Computed values

crystal & system & functional & remark & TS energy shift, covered minus clean surface, gas-referenced [eV] \\
\hline
reaction HCOOH* → HCO* + OH* on Ru(0001) precovered with 1.3 cod per nm² & 1.59 nm² cell, cod: 1,5-cyclooctadiene & rev-vdW-DF2 & this method missed its lab check on clean surfaces' barriers; the clean surface's cell may differ in width & 0.01 \\
reaction CH3* → CH2* + H* on Si-terminated tetragonal MoSi2(112) precovered with 6.5 CH3 per nm² & surface cell area 1.24 nm² & RPBE//rev-vdW-DF2 & the layer has a lower arrangement that the search missed; the surface itself rearranges; the layer rearranges into a higher form than its reference, and a lower one may exist; may include a further rebuilding of the surface & 0.76 \\
splitting of surface-bound H2O into surface-bound OH and one hydrogen adatom on rhodium (211) precovered with methylcyclopentadienyl at an areal density of 1.7 nm⁻² & surface cell area 1.78 nm² & RPBE//rev-vdW-DF2 & the layer has a lower arrangement that the search missed; counts from the reactant's rearranged layer; the clean surface's cell may differ in width & 0.12 \\
the reaction (CH3)2NNH2* → N(CH3)2* + NH2* on Ir(111) precovered with 1.9 (Cp) per nm² & 1.61 nm² cell & optB88-vdW//rev-vdW-DF2 & the same calculation in rev-vdW-DF2 missed its lab check on clean surfaces' barriers; the layer has a lower arrangement that the search missed; the clean surface's cell may differ in width & 0.51 \\
Si2Cl6* → SiCl2SiCl3* + Cl* elementary reaction on Si-terminated IrSi ((011) facet, axes b < a < c) with an Si precoverage of 7.6 per nm² & surface cell area 1.57 nm² & optB88-vdW//rev-vdW-DF2 & the same calculation in rev-vdW-DF2 missed its lab check on clean surfaces' barriers; it binds differently on the clean surface & -0.50 \\
surface reaction Mo(PF3)6_ads → Mo(PF3)5_ads + PF3_ads on Mo(110) with a H precoverage of 4.6 × 10¹⁴ atoms/cm² & surface cell area 1.75 nm² & RPBE//rev-vdW-DF2 & only an estimate, as no saddle converged; it binds differently on the clean surface; the clean surface's value is doubtful & -1.35 \\
dissociation of adsorbed AlI into adsorbed Al and I on Al/Co-terminated CoAl(110) precovered with 5.5 P per nm² & surface cell area 0.91 nm² & r²SCAN+rVV10//rev-vdW-DF2 & the same calculation in rev-vdW-DF2 missed its lab check on clean surfaces' barriers; the slab's lower magnetic state isn't used; the clean surface's value is doubtful & 0.85 \\
SiH2I2* → SiHI2* + H* on O-precovered, Si-terminated tetragonal WSi2(112) (12.9 O/nm²) & surface cell area 1.24 nm² & r²SCAN+rVV10//rev-vdW-DF2 & the same calculation in rev-vdW-DF2 missed its lab check on clean surfaces' barriers; the surface itself rearranges; may include a further rebuilding of the surface; it binds differently on the clean surface & 0.86 \\
the reaction SiCl4* → SiCl3* + Cl* on Si-terminated CoSi2(111) precovered with 5.4 Co per nm² & 1.12 nm² cell & rev-vdW-DF2 & this method missed its lab check on clean surfaces' barriers; the program warned about an electronic state; the saddle is mainly another motion than the bond's breaking; it binds differently on the clean surface & -1.43 \\
reaction Ni(acac)2* → Ni(CH3C(O)CHC(CH2)O)(acac)* + H* on Ni/Si-terminated NiSi(111) precovered with 7.8 Ni per nm² & 1.54 nm² cell, acac: acetylacetonate & RPBE//rev-vdW-DF2 & it binds differently on the clean surface & 0.23 \\
the reaction Si2Cl6* → 2 SiCl3* on Co/Si-terminated CoSi(100) precovered with 2.6 acac per nm² & 1.56 nm² cell, acac: acetylacetonate & RPBE//rev-vdW-DF2 & a lower path, on which other bonds change too, may exist; it binds differently on the clean surface; the clean surface's cell may differ in width & 3.50 \\
H loss from CH2N* to give HCN* and H* on the Si-terminated (110) facet of Mo3Si already carrying 17.7 Si adatoms per nm² & surface cell area 1.35 nm² & RPBE//rev-vdW-DF2 & the surface itself rearranges; the search may have missed a lower arrangement of the layer & 0.08 \\